DFT results

Ag6Ni2RhAu3 in Cmmm
functional: r2SCAN
bulk modulus: 135 GPa

CaLaPdCu in Pm
functional: r2SCAN
bulk modulus: 53 GPa

La2PtPd2 in #71
functional: MACE-MPA-0 (machine-learned potential)
bulk modulus: 73 GPa

MnRh3Pt in #11
functional: PBEsol
remark: not the ground state
bulk modulus: 242 GPa